| crystal | case | method | remark | minimum energy thermochemically required for the reaction at 0 K [eV] |
|---|---|---|---|---|
| dissociative electron attachment to gas-phase GeH(NH2)2 producing GeH(NH2)⁻ and NH2 | - | PBE0-D3(BJ)//ωB97X-D3(BJ) | not checked against measurements | 1.67 |
| the gas-phase dissociative electron attachment e⁻ + SiF3O → SiOF2⁻ + F | - | B2GP-PLYP-D3(BJ)//ωB97X-D3(BJ) | not checked against measurements | 2.61 |
| the gas-phase ion-pair formation e⁻ + P(NH2) → P⁺ + NH2⁻ + e⁻ | - | B2GP-PLYP-D3(BJ)//ωB97X-D3(BJ) | not checked against measurements; a ground state's spin is unsure | 12.77 |
| gas-phase DEA reaction WOCl4 + e⁻ → WOCl3⁻ + Cl | - | ωB97M-V//ωB97X-D3(BJ) | not checked against measurements | 0.23 |
| the gas-phase dissociative ionization e⁻ + AlH(NH2)2 → Al(NH2)2 + H⁺ + 2 e⁻ | - | PBE0-D3(BJ)//ωB97X-D3(BJ) | not checked against measurements | 17.15 |
| gas-phase ion-pair formation e⁻ + RhMe(CO)4 → RhMe(CO)3⁻ + CO⁺ + e⁻ | - | r2SCAN-D4//ωB97X-D3(BJ) | not checked against measurements | 13.39 |
| reaction RuO2(OH)2(g) + e⁻ → RuO2(OH)(g) + OH⁻(g) | - | r2SCAN-D4//ωB97X-D3(BJ) | not checked against measurements | 1.40 |
| gas-phase dissociative electron attachment e⁻ + NMe3 → NMe2⁻ + CH3 | parent molecule: trimethylamine | PBE0-D3(BJ)//ωB97X-D3(BJ) | not checked against measurements | 2.76 |
| the gas-phase dissociative electron attachment e⁻ + TiMe3 → TiMe2 + CH3⁻ | - | B2GP-PLYP-D3(BJ)//ωB97X-D3(BJ) | not checked against measurements | 2.75 |
| gas-phase SiF3⁺ production via e⁻ + SiF3(OSiH3) → SiF3⁺ + SiH3O + 2e⁻ | - | CCSD(T)//ωB97X-D3(BJ) | not checked against measurements | 15.38 |
| the gas-phase dissociative ionization e⁻ + Nb(NtBu) → Nb⁺ + NtBu + 2 e⁻ | - | ωB97M-V//ωB97X-D3(BJ) | not checked against measurements; unsure, as CCSD(T) disagrees; an atom's spin-orbit lowering may be too small | 11.63 |
| gas-phase dissociative electron attachment e⁻ + MoOCl(NEt2) → MoOCl⁻ + NEt2 | - | r2SCAN-D4//ωB97X-D3(BJ) | not checked against measurements; a ground state's spin is unsure | 2.00 |
| gas-phase ion-pair formation e⁻ + WF5(SMe) → WF5⁻ + SMe⁺ + e⁻ | - | r2SCAN-D4//ωB97X-D3(BJ) | not checked against measurements | 9.60 |
| HfHF⁺ formation from gas-phase HfHF2 (e⁻ + HfHF2 → HfHF⁺ + F + 2e⁻) | - | CCSD(T)//ωB97X-D3(BJ) | not checked against measurements | 14.22 |
| the gas-phase dissociative ionization e⁻ + IrMeCl2 → IrCl2 + CH3⁺ + 2 e⁻ | - | ωB97M-V//ωB97X-D3(BJ) | not checked against measurements | 11.98 |
| the gas-phase ion-pair formation e⁻ + SiMe3(SH) → SiMe3⁺ + SH⁻ + e⁻ | - | r2SCAN-D4//ωB97X-D3(BJ) | not checked against measurements | 7.96 |
| gas-phase ion-pair dissociation e⁻ + SiFI3 → SiFI2⁺ + I⁻ + e⁻ | - | PBE0-D3(BJ)//ωB97X-D3(BJ) | not checked against measurements | 7.64 |
| gas-phase ion-pair formation e⁻ + BiMe → Bi⁺ + CH3⁻ + e⁻ | - | B2GP-PLYP-D3(BJ)//ωB97X-D3(BJ) | not checked against measurements; an atom's spin-orbit lowering may be too small | 9.01 |
| gas-phase ion-pair formation e⁻ + MoO2Cl(OMe) → MoO2(OMe)⁺ + Cl⁻ + e⁻ | - | ωB97M-V//ωB97X-D3(BJ) | not checked against measurements | 9.32 |
| gas-phase ion-pair dissociation e⁻ + SiH3(NH2) → SiH2(NH2)⁺ + H⁻ + e⁻ | - | PBE0-D3(BJ)//ωB97X-D3(BJ) | not checked against measurements | 9.84 |
| gas-phase DEA reaction POI2 + e⁻ → POI⁻ + I | - | PBE0-D3(BJ)//ωB97X-D3(BJ) | not checked against measurements | -0.97 |
| gas-phase dissociative ionization e⁻ + InH(NEtMe) → InH + NEtMe⁺ (rearranged) + 2 e⁻ | - | CCSD(T)//ωB97X-D3(BJ) | not checked against measurements | 6.33 |
| dissociative electron attachment to gas-phase HfCl(NH2)3 yielding Cl⁻ and Hf(NH2)3 | - | B2GP-PLYP-D3(BJ)//ωB97X-D3(BJ) | not checked against measurements | 2.03 |
| gas-phase ion-pair formation e⁻ + BMeCl → BMe⁺ + Cl⁻ + e⁻ | - | CCSD(T)//ωB97X-D3(BJ) | not checked against measurements | 9.27 |